{"compound": "Rb3NpF7", "space_group": "Cm, monoclinic", "method": "r2SCAN+U", "J_s [T]": 0.15}
{"compound": "Ti6TaIr5", "space_group": "Immm, orthorhombic", "method": "r2SCAN", "interband ε_2 at 0.5 eV": 49, "interband ε_2 at 0.75 eV": 45, "interband ε_2 at 1 eV": 50, "interband ε_2 at 1.25 eV": 45, "interband ε_2 at 1.5 eV": 40, "interband ε_2 at 2 eV": 34}
{"compound": "Li2Ca4Si4O13", "space_group": "P-1, triclinic", "method": "r2SCAN", "hole effective mass along [100] [m₀]": 16}
{"compound": "RbPmF4", "space_group": "Pnma, orthorhombic", "method": "r2SCAN", "first-neighbor distance r(Pm–F) [Å]": 2.28, "first-neighbor distance r(Rb–F) [Å]": 2.71}